Formula; System; Theory; Remark; Stable charge with the Fermi level at the VBM of GaN [e]; Stable charge with the Fermi level at the CBM of GaN [e]
Si on Ga's site with added H near the interface of Al2SiO5 on GaN(0001); at a depth of 3.5 Å in GaN, measured from interface 1 between its Ga face (0001) and Al2SiO5; TASK; "one site in one model; shallow levels aren't counted; the passivant doesn't stay bonded at the defect"; 2; 0.00
Ga substituting for Si near the Si3N4/GaN interfaces on both polar faces; interface 1 between GaN (Ga face, (0001)) and amorphous Si3N4, 4.0 Å into the Si3N4, 4 N nearest neighbours; TASK; "one site in one model; shallow levels aren't counted; its rebonding leaves an atom further out short of a bond"; 1; -1
nitrogen vacancy with an added hydrogen atom near the interface of SiO2 deposited on GaN(1-100); 0.5 Å deep in GaN, measured from interface 1; DFT-HSE06; "one site in one model; shallow levels aren't counted; the passivant doesn't stay bonded at the defect; includes a wider rearrangement of the stack; its depth differs with its charge"; 4; 0.00
O on N's site with added H near the interface of Al2O3 on GaN(0001); at a depth of 4.1 Å in GaN, measured from interface 1 between its Ga face (0001) and Al2O3; DFT-r2SCAN; "one site in one model; shallow levels aren't counted; the passivant doesn't stay bonded at the defect; its depth differs with its charge"; 2; 0.00